First-principles data

(11-20)-oriented PtMg2Sr surface in R3m, 6.9 Å film / HSE06 hybrid DFT / density of states within about 0.2 eV of the Fermi energy: 0.420 states/eV per atom
Ni2AgIn2 in P3m1 / r2SCAN meta-GGA / density of states within about 0.2 eV of the Fermi energy: 0.560 states/eV per atom
(11-20)-oriented GaZnMn4C2 surface in P-6m2, 5.7 Å film / DFT (PBEsol) / density of states within about 0.2 eV of the Fermi energy: 0.546 states/eV per atom / spin polarization near the Fermi level: -6.58 % / maximum local spin moment: 2.379 μB
WSi2C3, (010)-cut slab, about 14 Å thick (on the ordered crystal's own axes) / optB86b-vdW / density of states within about 0.2 eV of the Fermi energy: 0.322 states/eV per atom
(0 1 0)-oriented InPt2Y surface in P21/m, 4.4 Å film / r2SCAN+SOC (remark: doubtful) / density of states within about 0.2 eV of the Fermi energy: 0.420 states/eV per atom
(11-20)-oriented CuBaSi surface in P-6m2, 12.3 Å film / AM05 / density of states within about 0.2 eV of the Fermi energy: 0.834 states/eV per atom
MoNbSi in P-62m / r2SCAN+SOC / density of states within about 0.2 eV of the Fermi energy: 0.370 states/eV per atom
(11-20)-oriented ZrKTe2 surface in R3m, 8.1 Å film / MS0 / density of states within about 0.2 eV of the Fermi energy: 0.574 states/eV per atom
AlInTe3 in R3m, atomically thin sheet, 2 layers / DFT-LDA / density of states within about 0.2 eV of the Fermi energy: 0.393 states/eV per atom
(1 1 0)-oriented Ni2Fe3Mn surface in P4mm, 4.0 Å film / HSE12s / density of states within about 0.2 eV of the Fermi energy: 0.340 states/eV per atom / spin polarization near the Fermi level: -30.69 % / maximum local spin moment: 4.199 μB
Au3In2Bi2 in C2/m, (001) surface, 17.2 Å film / HSE06 hybrid DFT / density of states within about 0.2 eV of the Fermi energy: 0.300 states/eV per atom
Cu6La2Sr, (10-10)-cut slab, about 13 Å thick ({11-20} on the underlying hexagonal axes) / HISS / density of states within about 0.2 eV of the Fermi energy: 0.629 states/eV per atom